Simulation summary

HSEsol gives Lu2Y2La2O9 (P3m1) (uniaxial [0001] strain of +1.2%) a calculated band gap of 5.07 eV.